ilmenite-type sodium manganese trichloride | hybrid DFT (HSE06) | lattice constant a: 6.628 Å | lattice constant c: 18.75 Å | density: 2.575 g/cm³ | mean distance to the nearest neighbour: 2.575 Å | shortest distance between two atoms: 2.530 Å [measured: a = 6.591, c = 18.627 Å (ilmenite type, single crystal, single-crystal X-ray diffraction), density 2.62 g/cm³ (ilmenite type, 293 K, immersion in toluene)]
CaSbO₄ [P1̄], F substitutional on O (site 2 of 4), 1-in-16 replacement | DD-PBE0 (remark: doubtful) | calculated widest gap near the Fermi level: 2.580 eV
KCrS₂O₈ [P3̄] | DD-r2SCANH | calculated widest gap near the Fermi level: 7.468 eV | calculated gap between filled and empty levels: 7.468 eV | largest spin moment on one atom: 2.634 μB
calcium tungstate [I4₁/a], Bi substitutional on Ca, 1-in-8 replacement | GAM | net spin moment of the cell: 1.001 μB | largest spin moment on one atom: 0.284 μB
CaIrO₄ [P2₁/c], (010) facet, 10.3 Å thick film | r2SCAN+D3(BJ)-ATM | electron affinity: 4.99 eV
Ag₂HgSnS₂Se₂ [P1] | DFT (r2SCAN) (remark: doubtful: the gap is so narrow that the bands may be crossed or inverted) | calculated band gap: 0.13 eV
Nb₆MoW [Cmmm] | SOGGA | density of states within about 0.4 eV of the Fermi level: 1.077 states/eV per atom | energy of mixing from Nb3Mo and Nb3W in the P4/mmm structure: -0.071 meV/atom
Pd₃S₂ [R32] | DFT-PBEsol | formation energy: -0.30 eV/atom
La3IrPt2 [C2/m], Fe substituting for Pt (site 1 of 2), 1 in 12 | hybrid DFT (HSE06) | density of states within about 0.4 eV of the Fermi level: 0.504 states/eV per atom | spin polarisation near the Fermi level: -2.27 % | net spin moment of the cell: 2.568 μB | largest spin moment on one atom: 3.058 μB
Ti₃InN₂ [P6₃/mmc], neutral Ti vacancy (6-fold site), simulation box of 48 atoms | DFT (r2SCAN) | density of states within about 0.4 eV of the Fermi level: 0.492 states/eV per atom
BeZnS₂ [Pna2₁], (100) facet, 6.2 Å thick film | DFT-PBEsol | calculated smallest direct gap: 3.184 eV
Ti₅MoSe₈ [P1̄], pair in the close arrangement | SevenNet-0 (machine-learned potential) | interaction energy of the pair (negative for attraction): -0.190 eV
ScIn2AlN4 [R3m], (11-20) surface, 6.3 Å film | r2SCAN+D3(BJ)-ATM | ionization potential: 4.59 eV
Nb6Si3S3Te2Se [P31m] | DFT (r2SCAN) (remark: doubtful: it includes the strain energy of another functional's geometry) | formation energy: -0.62 eV/atom
Hf₆VAs₂ [P31m], Zr substitutional on Hf (12-fold site), 1-in-18 replacement | optB88-vdW (remark: doubtful: it includes the strain energy of another functional's geometry) | substitution energy: -0.03 eV
Fr2PdSe2 [Immm], Cl substituting for Se, 1 in 14 | DFT-PBEsol | substitution energy: -0.16 eV